Calculated properties

Calculations on Cu6WSiSe8 in F-43m with r2SCAN with spin-orbit coupling yield a ΔE_valley (VBM, r2SCAN) of 0.000 meV.

Calculations on rhombohedral K2 Li1 Na3 Sb2 in R3m, #160 with r2SCAN with spin-orbit coupling yield a ΔE_valley (VBM, r2SCAN) of 0.000 meV.

With r2SCAN with spin-orbit coupling, we obtain for Sr3BiBr3 in Pm-3m a ΔE_valley (VBM, r2SCAN) of 0.000 meV.

Calculations on tetragonal Ag1 Al1 Te2 in P-4m2, #115 with r2SCAN with spin-orbit coupling yield a ΔE_valley (VBM, r2SCAN) of 0.000 meV.